Computed values

hydroxylated α-cristobalite SiO2(101) (single silanols, 4.9 OH/nm²), reaction O-AlH2(NEtMe2)* + H2O → O-AlH(OH)(NEtMe2)* + H2 (co-reactant's ligand exchange; following O-H* + AlH3(NEtMe2) → O-AlH2(NEtMe2)* + H2; the grafted Al is bonded to one O of the surface), cell area 1.63 nm²; r²SCAN+rVV10 (remark: charges from the smooth valence density); net Bader charge of the reacting Al at the TS: 2.40 e